DFT results

BaMo$_3$Te$_3$, (0001) slab, ca. 11 Å thick | HSE06 hybrid DFT | calculated band-gap energy 0.00 eV
Mn$_4$Ru$_4$Rh$_4$Si$_3$Ge [No. 215] | PBEsol+DMFT | calculated band-gap energy 0.00 eV
CoCu2 [P-6m2], (11-20) surface, 6.2 Å film | HSE06 hybrid DFT | calculated band-gap energy 0.00 eV
alpha-LiNbWO$_6$(100) surface, 7.0 Å thick film | DFT (PBEsol) | calculated band-gap energy 2.78 eV